clean TiN(100) vs. a-SiO<sub>2</sub> with 4.1 OH/nm², initial uptake of RuO4 after the inhibitor butylphosphonic acid (100 Pa; a full layer wherever it stays), 10 Pa precursor partial pressure by transition-state theory on r2SCAN+rVV10 (no better than guessing on published processes) (remark: this method missed its lab check on sticking probabilities; first steps on ideal surfaces, not a film's selectivity; one patch of a glass that a learned potential made; the slab has a lower form; this approach missed its lab check on selectivity; uptake on TiN(100) is rough) -> log10 of the uptake rate ratio, TiN(100) versus SiO<sub>2</sub>, 150 °C -2.1, log10 of the uptake rate ratio, TiN(100) versus SiO<sub>2</sub>, 250 °C -1.9, log10 of the uptake rate ratio, TiN(100) versus SiO<sub>2</sub>, 350 °C -1.8